Within PET-OMAD-S (machine-learned potential), hexagonal LaSi₄C₄ (space group P6̄m2) is found to have a lowest zone-center optical phonon frequency (negative if imaginary) of -207.3 cm^-1.
Within DFT (PBEsol), cubic UPt₄Ag (space group F4̄3m) is found to have a lowest zone-center optical phonon frequency (negative if imaginary) of 33.00 cm^-1.
Within PET-OMat-S+D3(BJ) (machine-learned potential), orthorhombic Sb₂Ga₃As₅ (space group Imm2) is found to have a lowest zone-center optical phonon frequency (negative if imaginary) of 29.13 cm^-1.
tetragonal Ni₅GeSi (space group P4/mmm) was studied in PET-OMat-S (machine-learned potential), where its lowest zone-center optical phonon frequency (negative if imaginary) equals 134.8 cm^-1.
Within MACE-MPA-0 (machine-learned potential), orthorhombic RuCoNiSi₆ (space group Imm2) is found to have a lowest zone-center optical phonon frequency (negative if imaginary) of 94.81 cm^-1.
rhombohedral BaLi₄Bi₂ (space group R3̄m) was studied in PET-OMat-S (machine-learned potential), where its lowest zone-center optical phonon frequency (negative if imaginary) equals 44.55 cm^-1.
orthorhombic AgPSe (space group Pnma) was studied in MACE-MPA-0 (machine-learned potential), where its lowest zone-center optical phonon frequency (negative if imaginary) equals 22.64 cm^-1.
trigonal Ca₂In₆Cd (space group P3̄m1) was studied in MACE-MPA-0 (machine-learned potential), where its lowest zone-center optical phonon frequency (negative if imaginary) equals 10.80 cm^-1.
Within PET-OMat-S (machine-learned potential), TiTaNiAl5 (space group P2) is found to have a lowest zone-center optical phonon frequency (negative if imaginary) of 97.09 cm^-1.
tetragonal Cr₈Co (space group I4/mmm) was studied in MEAM (force field), where its lowest zone-center optical phonon frequency (negative if imaginary) equals 86.95 cm^-1.
Within GAM, orthorhombic Ga₂AlN₂P (space group Imm2) is found to have a lowest zone-center optical phonon frequency (negative if imaginary) of 153.7 cm^-1, an onset of the high-absorption region (α ≥ 10/μm) of 3.063 eV, a 589 nm reflectivity of 24.09 %, a RI at 589 nm of 2.921, an extinction coefficient at 589 nm of 0.131 and a RI at 193 nm of 2.518.
Ni11Si5 (space group Pm-3m) was studied in MACE-MPA-0 (machine-learned potential), where its lowest zone-center optical phonon frequency (negative if imaginary) equals -65.97 cm^-1.
Within PET-MAD-S 1.6 (machine-learned potential), Zr4InCdC2 (space group P-6m2) is found to have a lowest zone-center optical phonon frequency (negative if imaginary) of 44.32 cm^-1.
Within PET-OMat-S (machine-learned potential), Mo2Co3Ni3 (space group P-6m2) is found to have a lowest zone-center optical phonon frequency (negative if imaginary) of 125.9 cm^-1.
Co4PtCu (space group P-6) was studied in DFT (PBEsol), where its lowest zone-center optical phonon frequency (negative if imaginary) equals 135.0 cm^-1.
tetragonal Sc₅As₄S (space group I4/mmm) was studied in DFT (PBEsol), where its lowest zone-center optical phonon frequency (negative if imaginary) equals 66.58 cm^-1.
hexagonal Ba₂CoNiSb₂ (space group P6̄m2) was studied in r2SCAN meta-GGA (remark: doubtful), where its lowest zone-center optical phonon frequency (negative if imaginary) equals -341.6 cm^-1.
Within EAM (force field), rhombohedral Ni₂AuAl₄ (space group R3̄m) is found to have a lowest zone-center optical phonon frequency (negative if imaginary) of 74.34 cm^-1.
tetragonal TiZnCd₂ (space group P4/mmm) was studied in SevenNet-l3i5 (machine-learned potential), where its lowest zone-center optical phonon frequency (negative if imaginary) equals 83.20 cm^-1.
Within PET-MAD-S 1.6 (machine-learned potential), tetragonal Pb₂ZnSnTe₄ (space group P4/mmm) is found to have a lowest zone-center optical phonon frequency (negative if imaginary) of -100.8 cm^-1.
Within DFT (PBEsol), BaPtSi3 (space group I4mm) (-4.5% biaxial strain in the (001) plane, other dimensions held) is found to have a lowest zone-center optical phonon frequency (negative if imaginary) of 128.9 cm^-1.
Within PET-OMat-S (machine-learned potential), rhombohedral Sn₃Si₄C₃ (space group R3m) is found to have a lowest zone-center optical phonon frequency (negative if imaginary) of 52.48 cm^-1.
orthorhombic C₈O₄Te₂ (space group Pnnm) (+1% biaxial strain in the (001) plane) was studied in HSE06+D3, where its lowest zone-center optical phonon frequency (negative if imaginary) equals 24.67 cm^-1.
Within r2SCAN+D3(BJ), rhombohedral PbZnTe₂ (space group R3m) (+2% biaxial strain in the (0001) plane, other dimensions held) is found to have a lowest zone-center optical phonon frequency (negative if imaginary) of 24.22 cm^-1.